When a Ge atom (in Cl3GeH2HfO3; bonded to 3 O, and to O of the surface) of the adsorbed product of the step Ge-O-H* + HfCl4 → Ge-O-HfCl3* + HCl (earlier: GeCl4 binds at O-H and loses Cl as HCl, then H2O replaces the grafted group's Cl with OH, releasing HCl (three times)) on α-cristobalite SiO2(101) surface with 4.9 single silanol groups per nm² (coverage 0.61 per nm²) is calculated with HSE06 ΔSCF on r²SCAN+rVV10 geometries (remark: not checked against measurements; a 3p hole stands in for the 3d one; the product may have lower forms), the ΔEB(Ge 3d5/2) relative to Ge bound to 4 Cl in GeCl4(g) is -1.59 eV.
We ran RPBE ΔSCF on r²SCAN+rVV10 geometries on a Ge atom (in GeH; bonded to H, and to 4 Mo of the surface) of reacted GeH4 (split into GeH (on Mo) and 3 × H (on Mo)) on bare Mo(110) (coverage 0.89 per nm²) (remark: not checked against measurements; a 3p hole stands in for the 3d one; other products may be lower) and found that its germanium 3d5/2 core-electron binding energy shift (ΔCEBE) from Ge bonded to 4 H in gaseous GeH4, after addition of the work function of the surface without adsorbate is -3.84 eV.
When a Ge atom (bonded to 3 Cu of the surface) of reacted GeH2 (split into Ge (on Cu) and 2 × H (on Cu)) on bare Cu(111) (coverage 1.14 per nm²) is calculated with PBEsol ΔSCF on r²SCAN+rVV10 geometries (remark: not checked against measurements; a 3p hole stands in for the 3d one; other products may be lower), the germanium 3d5/2 core-electron binding energy shift (ΔCEBE) from Ge bonded to 2 H in gaseous GeH2, after addition of the work function of the surface without adsorbate is -4.17 eV.